Computed values

Task: estimate the PBE result for Ta2NbMoCo12 (space group Imm2).
Answer: mixing energy relative to TaNbCo$_{6}$ and TaMoCo$_{6}$ in the P$\bar{6}$m2 structure -1.443 meV/atom